layered hexagonal (held flat) GaN with Lu on 16.7% of the cation sites, clamped to the wurtzite phase's (0001) plane at -1% biaxial strain, one quasi-random Ga40Lu8N48 cell | r²SCAN+rVV10 | mean Bader charge of Ga: 1.67 e | mean Bader charge of Lu: 1.96 e | mean Bader charge of N: -1.71 e
O vacancy close to the interface between SiO2 and the underlying Si3N4, 2-coordinated site (all Si) in amorphous SiO2, 2.6 Å away from interface 2 | r²SCAN (remark: one site in one model; shallow levels aren't counted) | stable charge with the Fermi level at the VBM of amorphous Si3N4: 2 e | stable charge with the Fermi level at the CBM of amorphous Si3N4: 0.00 e
bare Co(0001), reaction Hf(NMe2)4 → C8H23HfN4* + H* (by C-H scission; Hf(NMe2)4 = tetrakis(dimethylamido)hafnium) at a full inhibitor layer of (dimethylamino)trimethylsilane (bound by SiMe3(NMe2) → SiC5H14N* + ½ H2; 2.0 per nm²), less one molecule per cell,, 1.47 nm² cell, gas at 10 Pa | transition-state theory on r²SCAN+rVV10 (remark: not checked against measurements; an unconfirmed saddle; assumes that the H is carried off; with estimated vibrations) | log10 of the net rate per site in s⁻¹, ignoring competing reactions (150 °C): 0.2 | log10 of the net rate per site in s⁻¹, ignoring competing reactions (250 °C): -0.9 | log10 of the net rate per site in s⁻¹, ignoring competing reactions (350 °C): -1.6
vacancy-compensated Ca-doped Pca2₁ ZrO2, Ca on 9.38% of cation sites and vacancies on 4.69% of O sites, fully relaxed, single Zr29Ca3O61 SQS | HSE06 (remark: not checked against measurements; the polar phase is strongly distorted; uncertain, as one strain is very soft) | Hill bulk modulus: 159 GPa | Hill shear modulus: 70 GPa
adsorbed SiH(CH3)2 on Ru(0001) | rev-vdW-DF2 (remark: this method missed its lab check) | formation energy (against CH4(g), SiH4(g) and H2(g)): -1.59 eV
amorphous SiO2 with 4.1 OH per 100 Å² of surface, reaction O-[C3H9Si]* + RuCpEt(CO)2 → O-Ru(C5H5)(CO)2* + [C3H9Si]Et (RuCpEt(CO)2 = dicarbonyl(cyclopentadienyl)(ethyl)ruthenium) at a full inhibitor layer of (dimethylamino)trimethylsilane (bound by SiMe3(NMe2) + H* → SiC3H9* + C2H7N; 2.8 per nm²), 1.45 nm² periodic slab model | rev-vdW-DF2//r²SCAN+rVV10 (remark: not checked against measurements; from a constrained structure, not a true saddle; one patch of a glass that a learned potential made; the slab has a lower form) | transition-state energy (relative to the separated reactants): 3.52 eV | activation barrier (from the adsorbed state): 4.01 eV
(Bi + F)-doped rutile TiO2 (8-f.u. cell, 1 Ti replaced with Bi, 1 O replaced with F), most stable ordering identified (Cm), optimized at zero stress, undistorted rutile axes labeled so that a ≤ b | GGA-PBEsol (remark: not checked against measurements; undoped rutile TiO2 comes out much too soft; includes local shifts around the defects) | mean polar displacement of Ti along a: 0.033 Å | mean polar displacement of Ti along b: 0.033 Å | mean polar displacement of Ti along c: 0.006 Å | ionic polarization from formal charges: 4.2 μC/cm²
vapor-phase conversion of PtCl2(CO)2 into PtH(CH3)Cl2(CO)2 via CH4 oxidative addition | r²SCAN-D4//ωB97X-D3(BJ) (remark: the same calculation in ωB97M-V missed its lab check on transition metals' reaction enthalpies) | reaction enthalpy at 298 K: 151.9 kJ/mol
aqueous cleavage of the Si-O bond of Si(OH)3-OB(OH)3⁻ (a cluster model of borosilicate glass) by F⁻, explicit solvation by 3 further H2O, 1 mol dm⁻³ etchant, by an associative mechanism | ωB97M-V/SMD//B3LYP-D4 (remark: this method missed its lab check; continuum solvation is poor at so high a charge) | Gibbs energy of the reactant complex relative to the separated reactants (25 °C): 20.3 kJ/mol | Gibbs energy of the first transition state relative to the separated reactants (Si-F forms, 25 °C): 56.6 kJ/mol | Gibbs energy of the first intermediate relative to the separated reactants (adduct, 25 °C): 51.1 kJ/mol | Gibbs energy of the second intermediate relative to the separated reactants (adduct, 25 °C): 75.3 kJ/mol | Gibbs energy of the third transition state relative to the separated reactants (Si-O breaks, 25 °C): 81.0 kJ/mol | Gibbs energy of the product complex relative to the separated reactants (25 °C): 39.8 kJ/mol
iridium (Ir) [Fm-3m, No. 225], Br hopping between interstitial positions, HBr/H2 atmosphere at 1 bar per gas, treated as a dilute solid solution with no compound precipitation | PBEsol + harmonic transition-state theory on rescaled r²SCAN geometries and vibrations (remark: not checked against measurements; the small cell strains the interstitial, raising its energy; the small cell strains the saddle, raising its energy) | log10 of the permeability in atoms/(m s) (100 °C): -155.7 | log10 of the permeability in atoms/(m s) (400 °C): -78.7 | log10 of the permeability in atoms/(m s) (800 °C): -42.8
the gas-phase dissociative electron attachment e⁻ + tBu → CMe2⁻ + CH3, parent molecule: tert-butyl radical | r²SCAN-D4//ωB97X-D3(BJ) (remark: not checked against measurements) | thermochemical threshold energy at 0 K: 3.57 eV
the aqueous cleavage of the Ga-P bond of Ga(OH)2(H2O)-PH2 (a cluster model of GaP) by water, 3 further explicit waters, in pure water, hydrolysis | DLPNO-CCSD(T)/CBS//B3LYP-D4 plus ωB97M-V/SMD solvation (remark: this method missed its lab check; the metal has fewer neighbors than in many solids, so may react far more easily than its film; the metal may hold too few waters; ωB97M-V's barriers on metals are below measured ones) | Gibbs energy barrier at 25 °C (largest rise from the reactants or any minimum reached first): 73.0 kJ/mol | log10 of the Eyring rate per bond in s⁻¹ (25 °C, in pure water): 0.0
short-circuited metal-ferroelectric-metal capacitor of P4mm KNbO3(001) with NbO2-terminated SrNbO3(001) as the metal, 17 cation planes thick, ending in KO, cubic perovskite SrNbO3 strained to fit the film, abrupt single-domain model, polarity named as it started, planes counted from the interface that the polarization points away from | r²SCAN+rVV10 (remark: not checked against measurements; the film lost most of its polarization as it relaxed) | density of states at the Fermi level in cation plane 1: 0.0033 per eV per cation | density of states at the Fermi level in cation plane 2: 0.45 per eV per cation | density of states at the Fermi level in cation plane 3: 0.0052 per eV per cation | density of states at the Fermi level in cation plane 4: 0.33 per eV per cation | density of states at the Fermi level in cation plane 5: 0.0050 per eV per cation | density of states at the Fermi level in cation plane 6: 0.42 per eV per cation
bare Mo(110), C atom (bonded to 3 H and S) of intact adsorbed MeSO3H, coverage 0.89 per nm² | PBEsol ΔSCF on r²SCAN+rVV10 geometries (remark: not checked against measurements; at best metastable, as a reacted form is lower; the hole is probably overscreened in this small cell; a charge-transfer final state, so the main line may lie higher) | core-level C 1s binding-energy shift (relative to C bonded to 3 H and S in gaseous MeSO3H, after adding the adsorbate-free surface's work function): -0.27 eV
Ge(100)-2×1 with the dangling bond of every dimer atom saturated by one F, etch step (*Ge)2GeF2 + HF(g) → (*Ge)GeF3 + *GeH (HF breaking the Ge-Ge back bond; once the site has reacted with 1 F2), lateral cell size: 1.28 nm² | r²SCAN+rVV10 | length of the new Ge-F bond in the product: 1.76 Å | length of the new Ge-H bond in the product: 1.53 Å
perovskite phase of CaZrO3, biaxially strained (001) film, ε = 0%, Pnma structure | LDA (remark: not checked against measurements) | strain energy relative to the stress-free cell: 0.1 meV per formula unit | mean in-plane stress (positive if tensile): 0.1 GPa